First-principles data

According to r2SCAN+D4, ScBr3 (C2/m) has a net magnetic moment μ of 0.0 μB/atom.